At the r²SCAN level, the Mn_Al + O_i defect complex in ruthenium monoaluminide (No. 221) (CsCl prototype, 108-site cell, d = 4.50 Å, non-overlapping host neighbour shells, O neighbours: 2 Al + 3 Ru) shows a Mn magnetic moment of 3.06 Bohr magnetons and an O magnetic moment of 0.00 Bohr magnetons.

According to LDA on r²SCAN+rVV10 geometries, a free-standing (-111) film of 6 cation layers cut from monoclinic (P21/c) HfO2 (with 2 H2O taken up on each face, doped with 2 N for O and 1 O vacancy per 44 Å² cell, dopants in the second cation layer) (remark: not checked against measurements) has an energy to dissolve nitrogen, consuming NH3 and producing H2O of 3.186 eV per N.

At the r²SCAN+rVV10 level, the reaction SnCl3* → SnCl2* + Cl* (decomposition of an adsorbed fragment; the group's Cl moves to a surface Si atom that is three or more bonds from its site, and its Sn atom bonds to a surface Si atom that is three or more bonds from its site) at neighbouring atoms of two dimers in one row (Si-SnCl3 and Si-Cl) on otherwise clean Si(001)-2×1 (2.36 nm² cell) (remark: not checked against measurements; a state with two lone dangling bonds may have a lower, spin-polarized form; the surface rearranged as it relaxed) shows a ΔE_rxn of -0.10 eV.

At the HSE06 on r²SCAN geometries level, an extra Rh atom in amorphous SiOₓ with x = 1.5 (total charge -1, E_F halfway between the band edges, sample mean over cells with the metal at each cell's lowest-energy site) (remark: not checked against measurements; the glass is a bond-switching model) shows an incorporation energy relative to an isolated Rh atom of -3.06 eV.